Simulation summary

According to r2SCAN, an In atom (bonded to 6 O; 3.85 Å from the defect) at an O vacancy (charge +2; the missing O was bonded to 3 In and 1 Zn; nearest metals In at 2.2 Å, Zn at 2.3 Å, In at 2.4 Å, In at 2.6 Å and Ga at 3.1 Å) in amorphous-phase InGaZnO4 (remark: not checked against measurements; a learned potential made the glass; without the cell's charged background, about 0.2 eV higher per unit of positive charge; with the core hole its sign may differ) has an In 1s binding energy shift without final-state effects, relative to the In average in the defect-free film of 0.49 eV and a ΔE_B(In 1s, initial state) with respect to the same site in the defect-free cell of 0.47 eV. At the r2SCAN level, an In atom (bonded to 5 O; to 6 O without the defect; 2.62 Å from the defect) at an O vacancy holding two H (charge +2; as one H on metal and a hydroxyl; the missing O was bonded to 3 In and 1 Zn; nearest metals In at 1.9 Å, In at 2.3 Å, Zn at 2.6 Å, In at 2.8 Å and In at 3.4 Å) in amorphous multicomponent oxide with In, Ga and Zn cations in a mole ratio of 10:1:1 (remark: not checked against measurements; a learned potential made the glass; without the cell's charged background, about 0.2 eV higher per unit of positive charge; with the core hole its sign may differ) shows an In 1s binding energy shift without final-state effects, relative to the In average in the defect-free film of -0.02 eV and a ΔE_B(In 1s, initial state) with respect to the same site in the defect-free cell of -0.01 eV. At the r2SCAN level, an In atom (bonded to 5 O; 3.77 Å from the defect) at an O vacancy holding two H (charge +2; as one H on metal and a hydroxyl; the missing O was bonded to 1 In and 2 Ga; nearest metals In at 1.8 Å, Ga at 1.8 Å, Ga at 2.7 Å, Ga at 2.9 Å and Ga at 3.5 Å) in a-In-Ga-O (cation ratio In:Ga = 3:1) (remark: not checked against measurements; a learned potential made the glass; without the cell's charged background, about 0.2 eV higher per unit of positive charge; with the core hole its sign may differ) shows an In 1s binding energy shift without final-state effects, relative to the In average in the defect-free film of -0.15 eV and a ΔE_B(In 1s, initial state) with respect to the same site in the defect-free cell of -0.11 eV. At the r2SCAN level, an In atom (with a share of the trapped electrons; neighbours O at 2.13, 2.24, 2.27 and 2.35 Å; nearest metal Zn at 2.73 Å; 3.96 Å from the defect) at interstitial H (charge -1; as a hydroxyl; nearest metals Ga at 2.4 Å, In at 2.7 Å, In at 2.9 Å, Zn at 2.9 Å and In at 3.1 Å) in amorphous multicomponent oxide with In, Ga and Zn cations in a mole ratio of 2:1:1 (remark: not checked against measurements; a learned potential made the glass; the structure isn't a minimum in HSE06; it may ionize in a larger cell; metals trap two of the electrons, and in HSE06 such forms are almost never as stable as charge +1; includes a lasting rearrangement of the glass; without the cell's charged background, about 0.2 eV higher per unit of positive charge; with the core hole its sign may differ) shows an In 1s binding energy shift without final-state effects, relative to the In average in the defect-free film of 0.00 eV and a ΔE_B(In 1s, initial state) with respect to the same site in the defect-free cell of -0.27 eV. At the r2SCAN level, an In atom (bonded to 5 O; 3.46 Å from the defect) at an O vacancy holding two H (charge +2; as one H on metal and a hydroxyl; the missing O was bonded to 4 In; nearest metals In at 2.0 Å, In at 2.1 Å, In at 2.7 Å, In at 2.8 Å and In at 3.8 Å) in amorphous-phase In2O3 (remark: not checked against measurements; a learned potential made the glass; without the cell's charged background, about 0.2 eV higher per unit of positive charge; with the core hole its sign may differ) shows an In 1s binding energy shift without final-state effects, relative to the In average in the defect-free film of 0.28 eV and a ΔE_B(In 1s, initial state) with respect to the same site in the defect-free cell of 0.15 eV. At the r2SCAN level, an In atom (bonded to 5 O; 2.64 Å from the defect) at interstitial H (charge +1; as a hydroxyl; nearest metals Zn at 2.4 Å, Zn at 2.4 Å, In at 2.6 Å, Zn at 2.8 Å and Zn at 2.9 Å) in amorphous In-Ga-Zn oxide (In:Ga:Zn = 3:1:1) (remark: not checked against measurements; a learned potential made the glass; without the cell's charged background, about 0.2 eV higher per unit of positive charge; with the core hole its sign may differ) shows an In 1s binding energy shift without final-state effects, relative to the In average in the defect-free film of 0.61 eV and a ΔE_B(In 1s, initial state) with respect to the same site in the defect-free cell of 0.17 eV. According to r2SCAN, an In atom (bonded to 5 O and 1 H; to 6 O without the defect; 2.00 Å from the defect) at an O vacancy holding two H (charge 0; as two H on metals; the missing O was bonded to 3 In and 1 Zn; nearest metals In at 2.1 Å, In at 2.1 Å, In at 2.1 Å, In at 3.3 Å and In at 3.8 Å) in amorphous multicomponent oxide with In, Ga and Zn cations in a mole ratio of 4:1:1 (remark: not checked against measurements; a learned potential made the glass; includes a lasting rearrangement of the glass; with the core hole its sign may differ) has an In 1s binding energy shift without final-state effects, relative to the In average in the defect-free film of 0.26 eV and a ΔE_B(In 1s, initial state) with respect to the same site in the defect-free cell of 0.12 eV. According to r2SCAN, an In atom (bonded to 5 O; 3.81 Å from the defect) at an O vacancy (charge +2; the missing O was bonded to 2 Ga and 1 Zn; nearest metals Zn at 2.2 Å, Ga at 2.3 Å, Ga at 2.3 Å, Ga at 3.0 Å and Ga at 3.2 Å) in amorphous multicomponent oxide with In, Ga and Zn cations in a mole ratio of 1:2:1 (remark: not checked against measurements; a learned potential made the glass; without the cell's charged background, about 0.2 eV higher per unit of positive charge; with the core hole its sign may differ) has an In 1s binding energy shift without final-state effects, relative to the In average in the defect-free film of -0.08 eV and a ΔE_B(In 1s, initial state) with respect to the same site in the defect-free cell of 0.31 eV. At the r2SCAN level, an In atom (bonded to 6 O; to 5 O without the defect; 3.93 Å from the defect) at interstitial H (charge -1; as H on metal; nearest metals In at 1.9 Å, In at 1.9 Å, Zn at 3.5 Å, Zn at 3.5 Å and In at 3.6 Å) in amorphous In-Ga-Zn oxide (In:Ga:Zn = 4:2:3) (remark: not checked against measurements; a learned potential made the glass; usually not the lowest form at this charge; includes a lasting rearrangement of the glass; without the cell's charged background, about 0.2 eV higher per unit of positive charge; with the core hole its sign may differ) shows an In 1s binding energy shift without final-state effects, relative to the In average in the defect-free film of -0.46 eV and a ΔE_B(In 1s, initial state) with respect to the same site in the defect-free cell of -0.65 eV.